Computed values

Q: What does HSE06@PBE give for LaBiGa2O6 in P4/mmm?
A: The computed electronic band gap is 3.90 eV.

Q: What does PBEsol give for TiPb2TaO6 in Fm-3m?
A: The computed electronic band gap is 0.00 eV.

Task: estimate the r2SCAN result for Ru5Pt in P-6m2.
Answer: computed electronic band gap 0.00 eV

Experimentally, GeS2 (amorphous) has an optical gap of 3.07 eV.
Task: estimate the vdW-DF-cx result for germanium disulphide in P4_2/nmc.
Answer: computed electronic band gap 0.87 eV

Q: What does HSE06@PBE give for WMo3Te8 in P-6m2?
A: The computed electronic band gap is 1.09 eV.

Task: estimate the HSE06@PBE result for BaCaZr2O6 in P4/mmm.
Answer: computed electronic band gap 5.07 eV

Task: estimate the GW (G₀W₀@PBE) result for half-Heusler YNiBi.
Answer: computed electronic band gap 0.76 eV

Task: estimate the WC result for Pb3Ge3STe5 in Pmmm.
Answer: computed electronic band gap 0.00 eV